Compound  Symmetry  System  Theory  Remark  Isotropic HFCC of ⁸⁹Y [MHz]  A_dip(⁸⁹Y) (A∥ = A_iso + 2A_dip) [MHz]
cubic yttrium oxide  Ia-3  vacant O site, charge +1, spin 1/2, about C1 symmetry, nucleus: Y with 5 O at 2.18 to 2.30 Å, 4.25 Å from the atom with the most spin  r2SCAN on HSE06 geometries  hardly checked against measurements for such a metal; the orbital term is left out, and may be large; the isotropic part lacks core polarization  -59.9  -4.87